[PET-OMAD-S (machine-learned potential)] Cd3BeS3Se (R3m): E_f = -0.68 eV per atom
[DFT-PBEsol] KLaF4 (potassium lanthanum fluoride) (P-6m2): E_f = -3.53 eV per atom
[DFT-PBE] LaScO3 (lanthanum scandate) (P3m1) (remark: doubtful: it includes the strain energy of another functional's geometry): E_f = -3.30 eV per atom
[AM05] MgLu2O4 (I4/mmm) (remark: doubtful: it includes the strain energy of another functional's geometry): E_f = -3.04 eV per atom